The (102) surface of ReNi in P4/mmm (no spin) was studied in r2SCAN meta-GGA, where its surface energy equals 2.88 J/m2.
ErIrIn(10-11) surface in P-62m was studied in r2SCAN meta-GGA, where its surface energy equals 1.34 J/m2.
Within r2SCAN meta-GGA, Fe2Pt(102) surface in I4/mmm is found to have a surface energy of 1.94 J/m2.
Within r2SCAN meta-GGA, Sc4Pt7Ge6(111) surface in Im-3m is found to have a surface energy of 1.14 J/m2.
Within r2SCAN meta-GGA, Th4NiGe8(101) surface in Pmm2 (without spin polarization) is found to have a surface energy of 1.05 J/m2.
MgHgSn2P4(001) surface in I-4 was studied in r2SCAN meta-GGA (remark: may be polar), where its surface energy equals 0.74 J/m2.
SrCaTi2O6(110) surface in Cmcm was studied in r2SCAN meta-GGA, where its surface energy equals 1.22 J/m2.
Within r2SCAN meta-GGA, the (112) surface of Pd6Au5Ge in Immm is found to have a surface energy of 1.36 J/m2.